Calculated properties

According to hybrid DFT (HSE06), rhombohedral Ir₄Bi₃AsS₄ [#146] has an elastic Debye temperature of 348.6 K.
At the hybrid DFT (HSE06) level, orthorhombic Sc₂CuSe [#63] (remark: doubtful: it includes the strain energy of another functional's geometry) shows a formation energy of -1.02 eV/atom.
According to r2SCAN+rVV10, Cu-site Re (ReCu) in cubic CuBC₄N₄ [#215] (substituted fraction x = 1/4) has a net spin moment of the cell of 2 μB and a largest spin moment on one atom of 0.486 μB.
According to PBEsol+DMFT, Zr substituting for Hf in Hf2CrB6 [P-31m] (1 in 6) has a largest lasting moment of a d shell in the paramagnet of 1.465 μB and a largest instantaneous moment of a d shell of 2.387 μB.
At the DFT (r2SCAN) level, the tetragonal Ti₄WCo₃ (110) surface [#123] (4.3 Å thin film) shows a density of states within about 0.2 eV of the Fermi level of 0.871 states/eV per atom.
At the AM05 level, Mn substituting for Ru in Mg2RuGa [P63/mmc] (1 in 8) shows a density of states within about 0.4 eV of the Fermi level of 0.600 states/eV per atom, a spin polarisation near the Fermi level of -8.15 %, a net spin moment of the cell of 2.9 μB and a largest spin moment on one atom of 3.221 μB.
At the hybrid DFT (HSE06) level, the neutral O vacancy (VO) (site 6 of 6) in triclinic Lu₄Zr₃O₁₂ [#2] (38-atom supercell) shows a mean outward shift of the defect site's first shell of neighbours of 0.012 Å and a largest shift of a host atom of 0.062 Å.
According to DFT (r2SCAN), a neutral Se interstitial in Co5Se8 [I-4m2] (26-atom cell) has a largest shift of a host atom of 1.538 Å.
According to r2SCAN+rVV10, Hf3TiS3Se5 [Pm] has a hole mass (harmonic mean over directions) of 0.263 m_e.
At the DFT (LDA) level, the trigonal Ni₂Zn₂Ge (101̄0) surface [#164] (13.6 Å thin film) (remark: doubtful: it includes the strain energy of another functional's geometry) shows a surface energy of 1.97 J/m2.
At the HSE06+D3(BJ) level, tetragonal FeRhSe₂ [#115] (remark: doubtful: it includes the strain energy of another functional's geometry) shows a formation energy of 0.14 eV/atom.
According to DFT (r2SCAN), the (0001) surface of Cs2CeCl6 [P-3m1] (18.0 Å film) has a surface energy of 0.08 J/m2.
At the hybrid DFT (HSE06) level, the tetragonal ordered CoIn₀.₂Al₀.₈ (110) surface [#123] (4.0 Å thin film) shows a net magnetic moment of 0.76 μB/atom.
At the DFT (LDA) level, the tetragonal BaPt₄Si₄ (100) surface [#87] (16.9 Å thin film) shows a density of states within about 0.2 eV of the Fermi level of 0.344 states/eV per atom.
At the r2SCAN+SOC level, a neutral S-on-Se antisite (next to 3 Hg and 1 Zn) in HgZn2SSe2 [P3m1] (24-atom cell, from the pure elements) shows a formation energy of -0.19 eV.
According to MACE-MPA-0+D3(BJ) (machine-learned potential), S-site As (AsS) in tetragonal ordered Mg₀.₅Hg₀.₅S [#122] (substituted fraction x = 1/16) has a substitution energy of 2.04 eV.